- YPd₄P₂ in Pnma: DFT-r2SCAN 4d-projected local density of states at the Fermi level per eV per yttrium atom 0.36, 4d-projected local density of states at the Fermi level per eV per palladium atom 0.23, 3p-projected local density of states at the Fermi level per eV per phosphorus atom 0.32
- Ba4OSe2S in Imma: r²SCAN+rVV10 minimum Ba–O interatomic distance 2.87 angstrom, minimum Ba–S interatomic distance 3.11 angstrom, minimum Ba–Se interatomic distance 3.17 angstrom
- Sc2TiO5 in Cmc21: DFT-r2SCAN titanium electric field gradient (Vzz) 1.98 ×10²¹ V/m², EFG asymmetry parameter η at the Ti site 0.77, abs(CQ) for Ti 11.8 MHz, highest nuclear quadrupole resonance frequency of titanium 2.37 MHz
- Zr₃GaP in Cmcm: DFT-r2SCAN real part of the dielectric function at 633 nm 0.88, ε″(633 nm) 17
- VRh4Zn2In in P4/mmm: DFT-r2SCAN V/N 14 Å³/atom
- CaPdAl₂ in Pnma: DFT-r2SCAN plasma frequency ωp 2.74 eV, RMS Fermi velocity 4.21 ×10⁵ m/s, electrical resistivity times electron MFP 29.3 ×10⁻¹⁶ Ω m², lowest plasma frequency ωp 2.20 eV, Drude plasma energy (maximum over directions) 3.21 eV, ρλ product along the best axis 22.5 ×10⁻¹⁶ Ω m²
- ScNbSnC in P6̄m2: DFT-r2SCAN plasma frequency ωp 3.65 eV, RMS Fermi velocity 4.21 ×10⁵ m/s, electrical resistivity times electron MFP 18.2 ×10⁻¹⁶ Ω m², lowest plasma frequency ωp 1.41 eV, Drude plasma energy (maximum over directions) 4.35 eV, ρλ product along the best axis 12.9 ×10⁻¹⁶ Ω m²
- Cu₂Mn₂O₇ in Fdd2: r²SCAN+U calculated bandgap 0.8 eV
- K₃Ce₃PuO₈ in R3̄m: r²SCAN+U electron effective mass along the c axis 45 mₑ
- Nb₃V₂B₆ in Cmmm: DFT-r2SCAN vanadium electric field gradient (Vzz) -1.55 ×10²¹ V/m², EFG asymmetry parameter η at the V site 0.88, abs(CQ) for V 1.95 MHz, highest nuclear quadrupole resonance frequency of vanadium 0.383 MHz
- AcBiAs2 in Pm: DFT-HSE06 calculated bandgap 0.3 eV
- Cu₃Sn₄ in C2/m: DFT-r2SCAN DOS at the Fermi level 0.33 per eV per atom
- Fr₄PoSe in P4/mmm: r²SCAN+rVV10 average Bader volume per Fr atom 47.9 Å3, average Bader volume per Po atom 68.3 Å3, average Bader volume per Se atom 52.1 Å3
- NbPd₁₂Zn₃ in P4/mmm: DFT-r2SCAN reflectance at 450 nm 55 %, reflectance at 550 nm 66 %, reflectance at 633 nm 66 %, reflectance at 650 nm 67 %
- Hf2CoSi2 in C2/m: DFT-r2SCAN elastic modulus c11 318 GPa, elastic modulus c12 132 GPa, elastic modulus c13 85.2 GPa, elastic modulus c22 279 GPa, elastic modulus c23 100 GPa, elastic modulus c33 333 GPa
- Sr₂GeS₄ in Pnma: r²SCAN+rVV10 average Bader charge of Sr 1.58 e, average Bader charge of Ge 1.43 e, average Bader charge of S -1.15 e
- BaZrAs in P4/nmm: r²SCAN+rVV10 (remark: metallic, and in good metals electrons carry most of the heat) bulk-to-shear modulus ratio 1.83, longitudinal acoustic velocity 2.99 km/s, transverse acoustic velocity 1.68 km/s, average elastic wave velocity vm 1.87 km/s, Debye temperature θD 175 K, glass limit of κ_lat 0.35 W m-1 K-1
- Rb₂CdUTe₄ in P2/m: r²SCAN+rVV10 calculated Eg (with SOC) 0.00 eV
- Ti₁₂PdAl₃ in P4/mmm: DFT-r2SCAN net magnetic moment μ 0.0 μB/atom
- Ba₈PtN₂ in C2/m: r²SCAN+rVV10 formation energy per atom -0.5 eV per atom
- L12 AgAu₃ in Pm3̄m: DFT-r2SCAN N(EF) with SOC 0.27 per eV per atom
- BaBi2S4 in P-6: r²SCAN+rVV10 average Bader charge of Ba 1.50 e, average Bader charge of Bi 1.35 e, average Bader charge of S -1.05 e
- Pb₄SnTeS₄ in R3m: r²SCAN+rVV10 average Bader charge of Pb 1.01 e, average Bader charge of Sn 0.91 e, average Bader charge of Te -0.74 e, average Bader charge of S -1.05 e
- Ti₈PdAg₃ in P4/mmm: DFT-r2SCAN bandwidth of hyperbolic dispersion 0.00 eV, average interband ε₂ between 800 and 2500 nm 33